Calculated properties

## HgCd3SeTe3 in #160
PET-OMAD-S (machine-learned potential) results
atomic volume: 32.8 Å^3/atom

## HfPtGe in P63mc
r2SCAN meta-GGA results
atomic volume: 17.7 Å^3/atom

## Ir2C in Pnnm
MACE-MPA-0 (machine-learned potential) results
atomic volume: 12.3 Å^3/atom

## LiIrS2 in R-3m
DFT (PBEsol) results
atomic volume: 15.7 Å^3/atom

## Sn2GaZnBa in #119
PET-MAD-S 1.6 (machine-learned potential) results
atomic volume: 26.9 Å^3/atom

## W4Mo in P-1
vdW-DF2 results
atomic volume: 17.0 Å^3/atom

## RuZr3 in #71
PET-OMat-S (machine-learned potential) results
atomic volume: 20.2 Å^3/atom

## TaLaBa2O6 in #148
PET-OMAD-S (machine-learned potential) results
atomic volume: 16.1 Å^3/atom

## HfSe2IBr in #5
r²SCAN+D3(BJ) results
atomic volume: 30.2 Å^3/atom

## Mn2CaP2 in #164
PET-OMat-S (machine-learned potential) results
atomic volume: 17.0 Å^3/atom

## In3Tl2P3S3 in #6
r2SCAN meta-GGA results
atomic volume: 27.5 Å^3/atom

## B4NP2As in Cm
N12 results
atomic volume: 10.2 Å^3/atom

## GaZr2C in #166
DFT (PBEsol) results
atomic volume: 16.5 Å^3/atom

## KCsSe in #216
DFT (PBEsol) results
atomic volume: 42.8 Å^3/atom

## AgIrHf4 in #123
DFT (PBEsol) results
atomic volume: 19.2 Å^3/atom

## Ag4ZnCa in #216
MACE-MPA-0 (machine-learned potential) results
atomic volume: 20.6 Å^3/atom